{"compound": "TlCuHfSe3", "space_group": "Cmcm", "system": "Zn substituting for Cu, 1 in 6", "method": "HSE06 hybrid DFT", "energy of substitution [eV]": 0.45}
{"compound": "Cd4HgO5", "space_group": "I4/m", "system": "(001) surface, 4.7 Å film", "method": "r2SCAN meta-GGA", "average nearest-neighbor distance ⟨dNN⟩ [angstrom]": 2.347, "separation of the film's two opposite outermost atomic planes [angstrom]": 2.512, "minimum distance between any two atoms [angstrom]": 2.334}